First-principles data

- α-quartz SiO2(10-10) (7.6 vicinal silanols nm⁻²), reaction O-H* + InMe3 → O-InMe2* + CH4 (first ligand exchange), 1.31 nm² cell: HSE06-D3(BJ)//r2SCAN+rVV10 (remark: r2SCAN+rVV10 missed its lab check on barriers) activation barrier relative to the adsorbed state 0.48 eV, energy of the transition state above the separated reactants -0.33 eV, E_a,rev (from adsorbed products) 1.90 eV, max(E_j − E_i) over all states i and later states j of the reaction path, including the desorbed state 0.48 eV
- H-terminated Si0.5Ge0.5(100)-(2×1) with one H per dimer atom, etch step H2O2(g) → H2O (near the surface, with no covalent bond to it) + O (on the site's neighbour Si and a further Si), with the surface's Si-Si parted (the first reaction of H2O2 near the Ge-Si back bond of (*Ge)(*Si)(*SiH)GeH), near the site: one Si that starts bonded to Si at 2.34, Si at 2.36, Si at 2.39 and Ge at 2.40 Å, 1.22 nm² cell: RPBE//r2SCAN+rVV10 (remark: r2SCAN+rVV10 missed its lab check on barriers; another bond may react more easily; one random arrangement of the alloy) activation barrier relative to the adsorbed reactants 0.83 eV, ΔE_TS vs. isolated reactants 0.98 eV, reverse barrier 4.89 eV, overall energy barrier (largest rise from any state to a later one) 0.98 eV
- amorphous phase of InGaZnO4, reaction In-O + H2S → In-SH + H-O of one molecule with one In-O bond, at one 2.12 Å bond picked as typical, with the attacked In bonded to 5 O, and the leaving O to 4 In at angles of 90°, 99° and 117° to the bond: r2SCAN+rVV10 (remark: barely checked against measurements; a learned potential made the glass; other bonds change too; probably about 0.2 eV too low, to judge by coupled cluster on molecules; the search is unsure in glasses with a metal; includes the molecule's move from another atom, where it may react more easily; the attacked bond doesn't fully break) activation energy relative to the molecule's lowest-energy state next to the bond 0.55 eV
- H-Ge(111) surface with each top Ge atom singly terminated, etch step (*Ge)GeBr3 + H2O(g) → *GeH + GeBr3(OH)(g) (H2O breaking the last Ge-Ge back bond), 1.25 nm² cell: rev-vdW-DF2//r2SCAN+rVV10 (remark: r2SCAN+rVV10 missed its lab check on barriers; a barrierless path may exist; a lower path may exist) activation barrier relative to the adsorbed reactants 2.07 eV, ΔE_TS vs. isolated reactants 1.82 eV, E_a,rev (from adsorbed products) 1.28 eV, max(E_later − E_earlier) over all pairs of states on the reaction pathway, desorption included 2.07 eV
- amorphous-phase AlOF, ligand transfer F* + AlH(CH3)2 → H* + AlF(CH3)2, which hands H to a top Al atom (originally bonded to 4 F and 2 O), 1.39 nm² cell: HSE06-D3(BJ)//r2SCAN+rVV10 (remark: r2SCAN+rVV10 missed its lab check on barriers; a higher saddle may lie on the way; a lower path may exist; one site of one small amorphous model; the barrier may be largely the molecule's release from another site; the saddle may be that of another motion; the starting site has a lower form) activation barrier relative to the adsorbed state 1.71 eV, ΔE_TS (relative to the separated reactants) -0.30 eV, reverse activation barrier relative to the adsorbed products 1.39 eV
- clean InAs(111)B-2×2, reaction H2O(g) → OH* + H* (dissociative adsorption) at two atoms of one trimer (bare As and bare As), 1.92 nm² cell: RPBE//r2SCAN+rVV10 (remark: r2SCAN+rVV10 missed its lab check on barriers) activation barrier relative to the adsorbed state 1.35 eV, energy of the transition state above the separated reactants 1.45 eV, reverse barrier 0.62 eV, overall energy barrier (largest rise from any state to a later one) 1.45 eV
- non-crystalline Si2N2O with functional groups at areal densities of 1.7 nm⁻² (NH2), 3.4 nm⁻² (OH) and 3.4 nm⁻² (NH), etch step (*NH)(*O)SiF2 + HF(g) + H2O(g) → (*NH)SiF3 + *OH + H2O(g) (HF breaking the Si-O back bond, with H2O as the proton's relay; once the site has reacted with 1 HF), at the Si that starts bonded to F at 1.58, F at 1.60, O at 1.62 and N at 1.68 Å, whose 1.62 Å bond breaks, 1.18 nm² cell: HSE06-D3(BJ)//r2SCAN+rVV10 (remark: r2SCAN+rVV10 missed its lab check on barriers; a higher saddle may lie on the way; a lower path may exist; its edge-sharing tetrahedra may be unusually reactive; one patch of a glass that a learned potential made; one site of one small amorphous model; the saddle covers only a later part of the step; the surface is metastable, as it has a lower form) activation barrier relative to the adsorbed reactants 3.11 eV, ΔE_TS vs. isolated reactants 1.54 eV
- β-ZrF4(-111) surface, ligand transfer F* + AlCl(CH3)2 → CH3* + AlFCl(CH3), which hands CH3 to a top Zr atom (originally bonded to 6 F), 1.80 nm² cell: rev-vdW-DF2//r2SCAN+rVV10 (remark: r2SCAN+rVV10 missed its lab check on barriers; a higher saddle may lie on the way; a lower path may exist; the barrier may be largely the molecule's release from another site) activation barrier relative to the adsorbed state 0.58 eV, ΔE_TS (relative to the separated reactants) -0.45 eV, reverse activation barrier relative to the adsorbed products 0.45 eV
- a-Al2O3 with 7.2 OH/nm², reaction O-H* + AlMe3 → O-AlMe2* + CH4 (first ligand exchange), 1.11 nm² cell: r2SCAN+rVV10 (remark: this method missed its lab check on barriers; one patch of a glass that a learned potential made) activation barrier relative to the adsorbed state 0.34 eV, energy of the transition state above the separated reactants -1.53 eV, E_a,rev (from adsorbed products) 2.05 eV
- H-Si(111) surface with each top Si atom singly terminated, etch step (*Si)SiBr3 + HBr(g) → *SiH + SiBr4(g) (HBr breaking the last Si-Si back bond; once the site has reacted with 2 HBr), 1.15 nm² cell: HSE06-D3(BJ)//r2SCAN+rVV10 (remark: r2SCAN+rVV10 missed its lab check on barriers) activation barrier relative to the adsorbed reactants 1.52 eV, ΔE_TS vs. isolated reactants 1.25 eV, max(E_later − E_earlier) over all pairs of states on the reaction pathway, desorption included 1.52 eV
- clean anatase TiO2(101), reaction TiCl4 → TiCl3* + Cl* (dissociative adsorption), 1.16 nm² cell: r2SCAN+rVV10 (remark: this method missed its lab check on barriers) energy barrier relative to the adsorbed reactants 0.33 eV, ΔE_TS (vs. separated reactants) -1.45 eV, reverse barrier 0.25 eV, overall energy barrier (largest rise from any state to a subsequent one) 0.33 eV
- Cl-covered W(110) (0.9 Cl atoms per nm² on the terrace), etch step *WO + *Cl → WOCl(g) (the W is an adatom, and takes Cl from the terrace), 1.13 nm² cell: r2SCAN+rVV10 (remark: not checked against measurements; a higher saddle may lie on the way; the saddle may be that of another motion) kinetic barrier 0.23 eV, reverse activation barrier relative to the adsorbed products 0.80 eV
- fluorinated monoclinic ZrO2(-111), with 18.0 F per nm², ligand transfer F* + AlCl(CH3)2 → Cl* + AlF(CH3)2, which hands Cl to a top Zr atom (originally bonded to 5 F and 3 O; already with 1 Cl in place of as many F), 1.33 nm² cell: HSE06-D3(BJ)//r2SCAN+rVV10 (remark: r2SCAN+rVV10 missed its lab check on barriers; a lower path may exist; the starting surface has a lower form; the surface is metastable, as it has a lower form) activation barrier relative to the adsorbed state 0.94 eV, ΔE_TS (relative to the separated reactants) -0.71 eV, reverse activation barrier relative to the adsorbed products 0.29 eV
- NH2/NH-terminated β-Si3N4(0001) (6.0 and 6.0 nm⁻², respectively), reaction Al-N-H* + AlCl3 → Al-N-AlCl2* + HCl (next cycle's ligand exchange; following N-H* + AlMe3 → N-AlMe2* + CH4 and then N-AlMe2* + NH3 → N-AlMe(NH2)* + CH4 and then N-AlMe(NH2)* + NH3 → N-Al(NH2)2* + CH4; the grafted Al is bonded to one N and two NH2 of the surface), 1.50 nm² cell: HSE06-D3(BJ)//r2SCAN+rVV10 (remark: r2SCAN+rVV10 missed its lab check on barriers) energy barrier relative to the adsorbed reactants 0.91 eV, ΔE_TS (vs. separated reactants) -1.99 eV, backward barrier from an intermediate 0.19 eV, overall barrier E_b (biggest climb from any state to a downstream state, up to and including desorption) 1.75 eV
- otherwise H-passivated 4H-SiC(000-1) surface with bilayer-high steps, reaction H(g) + CH3* → CH4(g) (abstraction by a radical) at a surface Si atom at a step's edge, a neighbouring Si bears H, 2.62 nm² cell: HSE06-D3(BJ)//r2SCAN+rVV10 (remark: r2SCAN+rVV10 missed its lab check on barriers) activation barrier relative to the adsorbed state 0.89 eV, energy of the transition state above the separated reactants 0.85 eV, E_a,rev (from adsorbed products) 2.00 eV, max(E_j − E_i) over all states i and later states j of the reaction path, including the desorbed state 0.89 eV
- otherwise clean AlAs(001)-c(4×4)β, reaction C2H5* → H* + C2H4(g) (β-hydride elimination; the group's β H atom goes to the As atom that bore the alkyl) at the two atoms of one dimer (As-C2H5 and bare As), the dimer is the middle one of its block, 1.28 nm² cell: rev-vdW-DF2//r2SCAN+rVV10 (remark: not checked against measurements; other bonds change too; the surface rearranged as it relaxed) kinetic barrier, largest minimum-to-TS energy rise 1.74 eV, E_a,rev (from adsorbed products) 0.50 eV
- bare monoclinic HfO2(001), etch step *HfBr2 + HBr(g) → *HfBr2-Br + H (on 1 O), where Br is shared with Hf (HBr splitting its H-Br bond; once the site has reacted with 2 HBr), 1.06 nm² cell: r2SCAN+rVV10 (remark: not checked against measurements; the surface is metastable, as it has a lower form) activation barrier relative to the adsorbed state 0.02 eV, ΔE_TS (relative to the separated reactants) -0.31 eV, overall barrier (largest rise from any state to a later one) 0.02 eV
- hydroxylated w-ZnO(10-10) (3.0 terminal OH, 3.0 bridging OH and 3.0 H2O per nm²), reaction O-H* + Zr(NMe2)4 → O-Zr(NMe2)3* + HNMe2 (first ligand exchange), 1.34 nm² cell: RPBE//r2SCAN+rVV10 (remark: r2SCAN+rVV10 missed its lab check on barriers; a barrierless path may exist; a higher saddle may lie on the way; a lower path may exist; the saddle covers only a later part of the step) forward barrier from the beginning of the reaction path 0.32 eV, energy of the transition state above the separated reactants 0.81 eV, max(E_j − E_i) over all states i and later states j of the reaction path, including the desorbed state 0.81 eV
- unpassivated β-Ga2O3 (010) surface, etch step CF3I(g) → CF3 (on 1 O) + I (on 2 Ga), with the surface's Ga-O formed, and Ga-O and Ga-O parted (CF3I breaking its C-I bond), 1.37 nm² cell: r2SCAN+rVV10 (remark: not checked against measurements; the surface is metastable, as it has a lower form) activation barrier relative to the adsorbed reactants 1.51 eV, ΔE_TS vs. isolated reactants 0.53 eV, reverse barrier 3.84 eV
- InP (110) surface, otherwise clean, reaction SH* → S* + H* (decomposition of an adsorbed fragment; the group's H moves to a surface P atom that is three or more bonds from its site, and its S atom bonds to a surface In atom that is two bonds from its site) at two bonded surface atoms (In-SH and P-H), 1.47 nm² cell: ωB97M-V//r2SCAN+rVV10 (remark: r2SCAN+rVV10 missed its lab check on barriers) forward barrier from the beginning of the reaction path 0.93 eV, E_a,rev (largest minimum-to-saddle rise) 0.25 eV
- H-covered Ge(001)-2×1, reaction SnCl2(g) + H* → SnHCl2* (insertion in a surface bond) at a surface Sn atom next to Ge, 2.56 nm² cell: rev-vdW-DF2//r2SCAN+rVV10 (remark: not checked against measurements) activation barrier relative to the adsorbed state 1.18 eV, energy of the transition state above the separated reactants 0.46 eV, reverse barrier 1.07 eV, overall energy barrier (largest rise from any state to a later one) 1.18 eV
- Ta(110) with 3.3 Cl per nm² on its terrace, etch step *TaOCl2 + *Cl → TaOCl3(g) (the Ta is an adatom, and takes Cl from the terrace), 1.23 nm² cell: rev-vdW-DF2//r2SCAN+rVV10 (remark: not checked against measurements) kinetic barrier 0.81 eV, activation energy of the reverse reaction, measured from an intermediate 0.21 eV, largest cumulative energy rise from any state to a later one on the reaction and desorption pathway 4.39 eV
- bare Ir(111), reaction Cu(acac)2 → Cu(acac)* + acac* (dissociative adsorption), 1.02 nm² cell: RPBE//r2SCAN+rVV10 (remark: r2SCAN+rVV10 missed its lab check on barriers; a higher saddle may lie on the way; a lower path may exist; crowded by its periodic images; the saddle covers only a later part of the step) activation barrier relative to the adsorbed state -0.14 eV
- fluorinated bixbyite In2O3(111) with 3.4 F/nm², ligand transfer F* + Hacac → acac* + HF, which hands acac to a top In atom (originally bonded to 3 O and 3 F), 1.78 nm² cell: rev-vdW-DF2//r2SCAN+rVV10 (remark: r2SCAN+rVV10 missed its lab check on barriers; a barrierless path may exist; no saddle was found; the barrier may be largely the molecule's release from another site; the ligand ends on another atom; the reagent may bind far more strongly at the surface's O) activation barrier relative to the adsorbed state 0.64 eV